Computed values

We ran DFT (r2SCAN) on the $\mathrm{O_{i}}$-$\mathrm{N_{Si}}$ associate in c-Si (charge 0, C1 symmetry, local vibrational mode: the highest of 4, an asymmetric Si-O-Si stretch) and found that its ν$_{harm}$(¹⁸O) − ν$_{harm}$(¹⁶O) for isotopic substitution of the defect O is -48.8 cm⁻¹.

We ran HSE06+rVV10 on r²SCAN+rVV10 geometries on Cr/1H-WS$_{2}$ free-standing monolayer with one S2 double vacancy, both S atoms of a column removed (one Cr atom) (adsorption site, 79-atom periodic sheet) and found that its E$_{HOMO}$ vs. vacuum level on the side with the atom is -5.18 eV and its E$_{LUMO}$ vs. vacuum level on the side with the atom is -4.04 eV.

When monoclinic (P21/c) HfO2 with Si on 6.25% of the cation sites (clamped to the polar phase's (001) plane at +1% biaxial strain, in its own lowest orientation, one quasi-random Hf30Si2O64 cell) is calculated with HSE06 on r²SCAN+rVV10 geometries (remark: not checked against measurements; the polar phase is strongly distorted), the relative energy (polar Pca2_1 film = 0) is -60.3 meV per formula unit.

When the gas-phase dissociative electron attachment e⁻ + RuCp(CO)2 → Ru(CO)2⁻ + Cp is calculated with ωB97M-V//ωB97X-D3(BJ) (remark: not checked against measurements), the 0 K thermochemical limit for the reaction is 2.98 eV.

We ran r²SCAN on r²SCAN+rVV10 geometries on a surface O atom (bonded to H and Zr; accepting 2 H bonds from O; 0.3 Å below the surface's top heavy atom; one of 3 alike) of hydroxylated monoclinic ZrO2(-111), with 2.3 terminal OH, 2.3 bridging OH and 2.3 H2O per nm² and found that its Bader atomic charge q(O) in the electronic ground state is -1.30 e and its O Bader charge (core-hole state, incl. hole charge) is -0.79 e.

We ran r²SCAN + Kubo-Greenwood on PBEsol geometries on randomly distributed H interstitials in Rh [Fm$\bar{3}$m] (N$_{defects}$/N$_{sites}$ = 12.0/100, static ions, directional average) (remark: not checked against measurements; the extrapolation to zero broadening is over 20% unsure) and found that its residual resistivity ρ$_{0}$ is 2.1 uOhm cm and its residual resistivity per unit defect concentration is 0.17 μΩ cm per % of sites.

We ran hybrid DFT (HSE06) on a Si dangling bond (backed by three Si, a model of the Pb1 centre) with added F near the interface of SiO$_{2}$/Si(001) interface (in the silicon, 0.7 Å away from interface 2) (remark: one site in one model; the site was built around H, so may be tight; a lower structure may be missing; not checked against measurements) and found that its energy change on passivation, with atoms exchanged with F$_{2}$ molecules and the Fermi level at the centre of the silicon band gap (negative if energy is released) is -4.85 eV and its energy of the passivation reaction consuming HF and liberating 1/2 H$_{2}$, for a Fermi level in the middle of the Si gap (negative values exothermic) is -1.94 eV.

We ran r²SCAN+rVV10 on a lone Hf atom on free-standing graphene with a V3 trivacancy (at its adsorption site) and found that its electrons lost by Hf according to Bader charge analysis is 2.15 e, its Hf magnetic moment (Hirshfeld) is 0.00 μ_B, its total spin moment M$_{tot}$ is 0 μ_B and its closest Hf–C distance is 2.08 angstrom.

We ran RPBE//rev-vdW-DF2 on the reaction Ni(CH3CH(CH3)NCHCHNC(CH3)CH3)* → Ni* + CH3CH(CH3)NCHCHNC(CH3)CH3* on Ni/Si-terminated NiSi(111) (remark: the saddle has no imaginary mode on a rigid slab; the barrier may be far too high, as the path may not begin at the reactant's lowest pose) and found that its activation energy from the adsorbed reactant is 0.40 eV.

We ran transition-state theory on HSE06-D3(BJ)//r²SCAN+rVV10 on the reaction Ru(dmbd)(CO)3 → Ru(dmbd)(CO)2* + CO (Ru(dmbd)(CO)3 = tricarbonyl(2,3-dimethylbutadiene)ruthenium) on W native oxide, modeled as a-WO$_{3}$ with 4.1 OH/nm² (A = 1.46 nm², P = 10 Pa) (remark: r2SCAN+rVV10 missed its lab check on sticking probabilities; a lower path may exist; one patch of a glass that a learned potential made) and found that its log10 of the site-normalized net reaction rate in s⁻¹ at 150 °C, with competing channels neglected is -11.4, its log10 of the site-normalized net reaction rate in s⁻¹ at 250 °C, with competing channels neglected is -9.4, its log10 of the site-normalized net reaction rate in s⁻¹ at 350 °C, with competing channels neglected is -8.1 and its log10 of the site-normalized net reaction rate in s⁻¹ at 450 °C, with competing channels neglected is -7.0.

When MoF6 adsorbed on a full inhibitor layer of butylphosphonic acid (bound by BuPO3H2 + OH* → PC4H10O3* + H2O; 3.4 per nm²), less one molecule per cell, on a-SiO$_{2}$ (4.1 OH/nm²) (cell footprint 1.45 nm²) is calculated with optB88-vdW//r²SCAN+rVV10 (remark: not checked against measurements; includes a rearrangement of the surface; one patch of a glass that a learned potential made; the slab has a lower form), the energy of molecular adsorption, with negative values meaning bound is -1.10 eV.

When LaRh$_{2}$B$_{2}$C [I4/mmm] (structure optimized with r2SCAN) is calculated with DFT (r2SCAN), the areal ballistic conductance for transport normal to the (001) plane is 0.428 ×10¹⁵ S/m², the areal ballistic conductance for transport normal to the (100) plane is 0.575 ×10¹⁵ S/m², the areal ballistic conductance for transport normal to the (110) plane is 0.556 ×10¹⁵ S/m², the areal ballistic conductance for transport normal to the (101) plane is 0.553 ×10¹⁵ S/m² and the areal ballistic conductance for transport normal to the (111) plane is 0.549 ×10¹⁵ S/m².

We ran r²SCAN+rVV10 on the reaction Al* + 3 F* + en(g) → Al vacancy + AlF3(en)(g) (en = ethylenediamine) at a top Al atom (originally bonded to 5 F) on α-AlF3(01-12) at its fivefold site (1.92 nm² cell) (remark: not checked against measurements) and found that its overall reaction energy per atom removed is 3.50 eV.

When CH3C(O)CC(CH3)O adsorbed on Mo(110) is calculated with rev-vdW-DF2, the net QTAIM charge on the adsorbate is -1.72 e, the work function change upon adsorption at one adsorbate per 1.12 nm² is -0.60 eV and the highest adsorbate normal-mode frequency (harmonic approximation) is 3035 cm⁻¹.

We ran LAK + Boltzmann transport with a constant mean free path on Zr$_{5}$RuSb$_{3}$ [P6$_{3}$/mcm] (structure optimized with r2SCAN) (remark: not checked against measurements) and found that its three-axis average of the transverse orbital MR at a field-mean free path product of 100 T nm is 6.9 %, its three-axis average of the transverse orbital MR at a field-mean free path product of 1000 T nm is 120 %, its orbital contribution to the longitudinal magnetoresistance at Bλ = 100 T nm, averaged over x, y and z is 4.2 % and its orbital contribution to the longitudinal magnetoresistance at Bλ = 1000 T nm, averaged over x, y and z is 45 %.

When the etch step *TiF2 + HCl(g) → *TiF2-Cl + H (on 1 O) (HCl splitting its H-Cl bond) on fluorinated rutile TiO$_{2}$(110) surface with 5.2 terminal and 5.2 bridging F atoms per nm² (site with four Ti–O bonds (1.86, 1.90, 1.90, 2.02 Å) and two Ti–F bonds (1.97, 1.97 Å) on one Ti in the starting structure, 1.15 nm² per cell) is calculated with ωB97M-V//r²SCAN+rVV10 (remark: not checked against measurements; a surface atom is also pulled from its site; sensitive to the slab's thickness; the surface is metastable, as it has a lower form), the reaction energy ΔE$_{r}$ from the isolated reactants to the product is 0.85 eV.